formula  space group  functional  result
(110)-oriented GaCrTeO6 surface  P42nm  r2SCAN+rVV10  electron affinity χ from a semilocal functional 5.13 eV; ionisation potential from a semi-local functional 7.00 eV
CsBF4  Pnma  a fit to the RPA's screening (on r2SCAN's bands)  screening parameter μ 1.40 Å⁻¹
SrSiF6  R-3m  an estimate of Ce³⁺'s light (r2SCAN+U ΔSCF and a learned potential's force constants)  estimated Ce³⁺ Stokes shift 0.59 eV; estimated FWHM of each of the two Ce³⁺ emission bands at 300 K 298 meV
α-gallium(III) phosphate  -  r2SCAN+rVV10  incompressibility 45 GPa
SrPdIn4  Cmcm  r2SCAN+rVV10  elongation of the equilibrium morphology 1; Wulff shape flatness 1.017; area fraction of the dominant facet family in the Wulff shape 33 %; average surface energy of the equilibrium crystal shape 0.94 J m⁻²; formation energy ΔEf for a 5 nm crystallite -0.381 eV/atom; equilibrium morphology sphericity 0.96
Mg3SeS2  Cc  DD-RSH-CAM with spin-orbit coupling  calculated electronic band gap 5.02 eV
NiIrSi  Pnma  OFR2  calculated electronic band gap 0.00 eV
CdGaAlTe4  I-4  HSE06+D3  calculated electronic band gap 1.81 eV